Calculated properties

compound; space group; system; functional; result
cubic Laves phase NbCo₂; -; niobium-site cadmium, 1 in 8; TM; "density of electronic states g(E) within roughly 0.4 eV on either side of the Fermi level 1.392 states/eV per atom; DOS spin polarization near E_F -14.11 %; M_tot per cell 19.17 μB; max. atomic spin moment m_s 1.209 μB"
Ni2 Pd1 Pt1 Si2; P4mm, no. 99; -; DFT-PBEsol; density of electronic states g(E) within roughly 0.4 eV on either side of the Fermi level 0.203 states/eV per atom
Ga1 Ni6 W1; P4/mmm, no. 123; neutral missing gallium atom, 32-atom cell; r²SCAN+SOC; density of electronic states g(E) within roughly 0.4 eV on either side of the Fermi level 0.602 states/eV per atom
Co5 Fe1; P6̄2m, no. 189; iron-site ruthenium, 1 in 6; DFT-r2SCAN; "density of electronic states g(E) within roughly 0.4 eV on either side of the Fermi level 0.957 states/eV per atom; DOS spin polarization near E_F -68.99 %; max. atomic spin moment m_s 2.855 μB"
PdAu7; Fm-3m; Ni substituting for Pd, 1 in 4; DFT-r2SCAN; density of electronic states g(E) within roughly 0.4 eV on either side of the Fermi level 0.328 states/eV per atom
In1 La2 Pt3 Zn4; P4̄m2, no. 115; neutral antisite zinc on the platinum sublattice (8-fold site), 30-atom cell; DFT-r2SCAN; density of electronic states g(E) within roughly 0.4 eV on either side of the Fermi level 0.521 states/eV per atom
Ga1 Mg6 Zn1; Amm2, no. 38; -; r²SCAN+D4; density of electronic states g(E) within roughly 0.4 eV on either side of the Fermi level 0.324 states/eV per atom
Ba2InGa7; P-4m2; neutral Ba-on-Ga antisite (site 2 of 5), 30-atom cell; r²SCAN+SOC; density of electronic states g(E) within roughly 0.4 eV on either side of the Fermi level 0.273 states/eV per atom
BaCu3S3; R-3; neutral S-on-Cu antisite, 28-atom cell; optB88-vdW; density of electronic states g(E) within roughly 0.4 eV on either side of the Fermi level 0.618 states/eV per atom
Se2 Ta2 Te4 W1; P3m1, no. 156; -; rVV10; density of electronic states g(E) within roughly 0.4 eV on either side of the Fermi level 0.603 states/eV per atom
C1 Cu1 Nb2 S2; P3m1, no. 156; neutral antisite copper on the sulfur sublattice (6-fold site), 24-atom cell; r²SCAN+SOC; density of electronic states g(E) within roughly 0.4 eV on either side of the Fermi level 0.287 states/eV per atom
Ga3 Ir2 Ni1 Ti3; P6̄2m, no. 189; -; MVS; density of electronic states g(E) within roughly 0.4 eV on either side of the Fermi level 0.346 states/eV per atom
Cu1 Ni4 Ta1; F4̄3m, no. 216; nickel-site iron, 1 in 16; DFT-r2SCAN; "density of electronic states g(E) within roughly 0.4 eV on either side of the Fermi level 0.680 states/eV per atom; DOS spin polarization near E_F -9.25 %; M_tot per cell 4.063 μB; max. atomic spin moment m_s 2.739 μB"
Hf3 In3 Rh2; P6̄2m, no. 189; -; OFR2; density of electronic states g(E) within roughly 0.4 eV on either side of the Fermi level 0.449 states/eV per atom
Ag5Cu; P4/mmm; -; DFT-HSE06; density of electronic states g(E) within roughly 0.4 eV on either side of the Fermi level 0.232 states/eV per atom
C3 Mo2 W4; Cm, no. 8; neutral antisite molybdenum on the tungsten sublattice (site 3 of 3), 27-atom cell; DFT-PBEsol; density of electronic states g(E) within roughly 0.4 eV on either side of the Fermi level 0.577 states/eV per atom
Co8 Fe4 Ge1 Si3; P4/mmm, no. 123; -; MS-PBEl; "density of electronic states g(E) within roughly 0.4 eV on either side of the Fermi level 0.452 states/eV per atom; max. atomic spin moment m_s 3.098 μB"
Ga3 V5; Fmmm, no. 69; -; DFT (LDA); density of electronic states g(E) within roughly 0.4 eV on either side of the Fermi level 0.701 states/eV per atom
Mg1 O2 Sc6 Zn1; Fm3̄m, no. 225; -; r²SCAN+D3(BJ); "density of electronic states g(E) within roughly 0.4 eV on either side of the Fermi level 0.491 states/eV per atom; enthalpy of mixing ΔH_mix from the Pm3̄m end members Sc₃ZnO and Sc₃MgO 11.79 meV atom⁻¹"
B2 Ga1 Rh5 Sc2; P4/mbm, no. 127; neutral antisite gallium on the rhodium sublattice (14-fold site), 40-atom cell; DFT-HSE06; density of electronic states g(E) within roughly 0.4 eV on either side of the Fermi level 0.224 states/eV per atom
B1 W1; C2/c, no. 15; -; DFT-HSE06; density of electronic states g(E) within roughly 0.4 eV on either side of the Fermi level 0.302 states/eV per atom
Ga4 Ir1 La2 Pd3; P4̄m2, no. 115; neutral antisite palladium on the lanthanum sublattice, 30-atom cell; DFT-PBEsol; density of electronic states g(E) within roughly 0.4 eV on either side of the Fermi level 0.559 states/eV per atom
Co1 Hf1 Ni1 Si3; R3m, no. 160; -; DFT-PBEsol; density of electronic states g(E) within roughly 0.4 eV on either side of the Fermi level 0.393 states/eV per atom
Co3 Cu1 Ni4; P2/m, no. 10; neutral antisite nickel on the cobalt sublattice (site 1 of 2), 32-atom cell; DFT-HSE06; "density of electronic states g(E) within roughly 0.4 eV on either side of the Fermi level 0.259 states/eV per atom; DOS spin polarization near E_F -20.56 %; M_tot per cell 34.7 μB; max. atomic spin moment m_s 2.197 μB"